DFT results

Calculations on cubic RhTe2(1 1 0) surface (Pa-3) with r2SCAN yield a surface energy per unit area of 0.54 J/m^2.
Calculations on the (11-1) surface of GaGeO3 (C2/c) with r2SCAN yield a surface energy per unit area of 0.20 J/m^2.
Calculations on monoclinic Ti4TaOs(1 1 0) surface (C2/m) with r2SCAN yield a surface energy per unit area of 2.24 J/m^2.
Calculations on the (001) surface of Ag2CdSnTe4 (I-42m) with r2SCAN (remark: may be polar) yield a surface energy per unit area of 0.64 J/m^2.
With r2SCAN, we obtain for the (3-2-12) surface of Sr6CdZr(BO3)6 (R-3) (remark: may be polar) a surface energy per unit area of 1.14 J/m^2.
Calculations on the (001) surface of Pb2B2O5 (P1) with r2SCAN+rVV10 yield a surface energy per unit area of 0.79 J/m^2.
With r2SCAN, we obtain for monoclinic Sc6SeS5(1 3 1) surface (C2/m) a surface energy per unit area of 0.62 J/m^2.
Calculations on the (0 1 0) face of monoclinic MnO(SeO4) (C2/c) with r2SCAN (remark: perhaps lowered by a distortion) yield a surface energy per unit area of 0.55 J/m^2.
With PBEsol, we obtain for hexagonal HoNiCu4(10-10) surface (P-6m2) (no spin) a surface energy per unit area of 1.64 J/m^2.
With r2SCAN, we obtain for the (210) surface of RhZn (Pm-3m) a surface energy per unit area of 2.10 J/m^2.
With r2SCAN+U, we obtain for monoclinic NiMnO2F2(0 1 0) surface (P2/c) a surface energy per unit area of 0.79 J/m^2.
Calculations on the (010) surface of LiMg3Ga3 (Cmcm) with r2SCAN yield a surface energy per unit area of 0.69 J/m^2.
With r2SCAN+rVV10, we obtain for the (331) surface of KAg3S2 (Fd-3m) (remark: perhaps lowered by a distortion) a surface energy per unit area of 0.53 J/m^2.
With r2SCAN+rVV10, we obtain for hexagonal Lu3NiRhIn4(12-31) surface (P-6) (no spin) a surface energy per unit area of 1.53 J/m^2.
Calculations on the (11-20) surface of NaGe3SbTe5 (R3m) with r2SCAN+rVV10 yield a surface energy per unit area of 0.46 J/m^2.
Calculations on hcp Ru(10-11) surface with r2SCAN yield a surface energy per unit area of 3.16 J/m^2.